First-principles data

According to hybrid DFT (HSE06), hexagonal Cd3S2Se (No. 186) has a calculated energy band gap of 1.78 eV. At the DFT (r2SCAN) level, tetragonal Ni2W (No. 139) (at the lattice parameters of NbNi2) shows a calculated energy band gap of 0.00 eV. At the DFT (LDA) level, cubic ZnBa2SeO6 (No. 225) shows a calculated energy band gap of 0.00 eV. According to rev-vdW-DF2, monoclinic HfSbTe4 (No. 12) (C2/m ordered phase, 67% dissimilar pairs) has a calculated energy band gap of 0.00 eV.